First-principles data

## Ir self-diffusion along the coincidence interface of Ir(111) with Ti-terminated TiN(111), matched at 16:13 surface cells, rotated by 13.9°, TiN strained by 0.8% and 0.8%
r²SCAN results
remark: this method missed its lab check; an idealized interface; metastable, as the host can rebuild around the defect
formation energy of the Ir vacancy: 1.19 eV